With DFT (LDA), we obtain for rock-salt NaBr (Fm-3m) a hole effective mass (harmonic mean over directions) of 0.891 m_0.
Calculations on Sn<sub>3</sub>PtS<sub>3</sub>Se<sub>5</sub> (P3m1, no. 156) with DFT (LDA) (remark: doubtful: the gap is so narrow that the bands may be inverted) yield a hole effective mass (harmonic mean over directions) of 1.118 m_0.
With SOGGA, we obtain for CsLaLuF<sub>7</sub> (Amm2, no. 38) (remark: doubtful) a hole effective mass (harmonic mean over directions) of 6.789 m_0.
With r2SCAN+D3(BJ)+SOC, we obtain for Mo<sub>4</sub>Se<sub>5</sub>STe<sub>2</sub> (P1, no. 1) a hole effective mass (harmonic mean over directions) of 1.026 m_0.
With PBEsol+U, we obtain for HgZn<sub>3</sub>Se<sub>4</sub> (P3m1, no. 156) a hole effective mass (harmonic mean over directions) of 0.202 m_0.
Calculations on CdSiS<sub>3</sub> (R-3, no. 148) with vdW-DF-C09 yield a hole effective mass (harmonic mean over directions) of 0.648 m_0, a G<sub>H</sub> of 24.87 GPa, a Hill-averaged Young's modulus of 67.96 GPa, an elastic tensor component C<sub>11</sub> of 163.0 GPa and an elastic tensor component C<sub>12</sub> of 78.33 GPa.
Calculations on Cu<sub>2</sub>CrGaO<sub>4</sub> (C2/m, no. 12) with DFT-r2SCAN (remark: doubtful) yield a hole effective mass (harmonic mean over directions) of 1.564 m_0.
With OFR2, we obtain for PbCdSSe (R3m, no. 160) a hole effective mass (harmonic mean over directions) of 0.493 m_0.
With DFT-r2SCAN, we obtain for Ag<sub>3</sub>NbS<sub>2</sub>Te<sub>2</sub> (Cmm2, no. 35) a hole effective mass (harmonic mean over directions) of 0.530 m_0 and a highest Γ-point phonon frequency of the simulation cell of 393.5 cm⁻¹.
With DFT-r2SCAN, we obtain for Cs<sub>3</sub>Li<sub>3</sub>As<sub>2</sub> (R-3m, no. 166) a hole effective mass (harmonic mean over directions) of 1.935 m_0.
With DFT-PBEsol, we obtain for NbRhSi (F-43m, no. 216) a hole effective mass (harmonic mean over directions) of 0.390 m_0, a G<sub>H</sub> of 81.51 GPa, a Hill-averaged Young's modulus of 215.4 GPa, an elastic tensor component C<sub>11</sub> of 281.2 GPa and an elastic tensor component C<sub>12</sub> of 160.9 GPa.
With MS-PBEl, we obtain for AgInGeO4 (I-4) (remark: doubtful) a hole effective mass (harmonic mean over directions) of 3.347 m_0.
With DFT-PBEsol, we obtain for Sr<sub>2</sub>IrH<sub>5</sub> (I4mm, no. 107) a hole effective mass (harmonic mean over directions) of 1.154 m_0, a G<sub>H</sub> of 29.21 GPa, a Hill-averaged Young's modulus of 72.34 GPa, an elastic tensor component C<sub>11</sub> of 78.05 GPa and an elastic tensor component C<sub>12</sub> of 33.58 GPa.
Calculations on Sc<sub>2</sub>TaNbO<sub>8</sub> (C2, no. 5) with r2SCAN+D3(BJ)-ATM (remark: doubtful) yield a hole effective mass (harmonic mean over directions) of 2.292 m_0.
Calculations on Cs<sub>2</sub>KRbS<sub>2</sub> (P-4m2, no. 115) with HSE03+SOC (remark: doubtful) yield a hole effective mass (harmonic mean over directions) of 2.250 m_0.
With DFT-r2SCAN, we obtain for Zn<sub>3</sub>STe<sub>2</sub> (Cc, no. 9) a hole effective mass (harmonic mean over directions) of 0.320 m_0 and a highest Γ-point phonon frequency of the simulation cell of 290.5 cm⁻¹.
Calculations on Mg<sub>2</sub>SnSiAs<sub>4</sub> (I-4, no. 82) with DFT-PBEsol yield a hole effective mass (harmonic mean over directions) of 0.238 m_0, a G<sub>H</sub> of 24.11 GPa, a Hill-averaged Young's modulus of 63.29 GPa, an elastic tensor component C<sub>11</sub> of 82.00 GPa and an elastic tensor component C<sub>12</sub> of 43.37 GPa.
Calculations on Cr<sub>4</sub>Se<sub>5</sub>S<sub>3</sub> (Cm, no. 8) with TASK yield a hole effective mass (harmonic mean over directions) of 1.877 m_0.
With DFT-HSE06, we obtain for ScGa2AlN4 (P2/m) (remark: doubtful) a hole effective mass (harmonic mean over directions) of 0.571 m_0.
With DFT-PBEsol, we obtain for BaSr<sub>3</sub>Zn<sub>4</sub>O<sub>8</sub> (Pm, no. 6) (remark: doubtful) a hole effective mass (harmonic mean over directions) of 1.675 m_0.
With r2SCAN+D3(BJ)-ATM, we obtain for Be<sub>2</sub>Zn<sub>2</sub>TeSe<sub>3</sub> (Pm, no. 6) a hole effective mass (harmonic mean over directions) of 0.357 m_0.
With DFT-PBEsol, we obtain for Rb<sub>2</sub>PtF<sub>4</sub>Cl<sub>2</sub> (I4/mmm, no. 139) a hole effective mass (harmonic mean over directions) of 2.212 m_0.
Calculations on AuScO<sub>2</sub> (R-3m, no. 166) with OFR2 (remark: doubtful) yield a hole effective mass (harmonic mean over directions) of 0.386 m_0.
Calculations on Sc<sub>4</sub>GaN<sub>5</sub> (I4/m, no. 87) with DFT-PBEsol yield a hole effective mass (harmonic mean over directions) of 0.390 m_0, a G<sub>H</sub> of 142.2 GPa, a Hill-averaged Young's modulus of 348.6 GPa, an elastic tensor component C<sub>11</sub> of 382.4 GPa and an elastic tensor component C<sub>12</sub> of 132.0 GPa.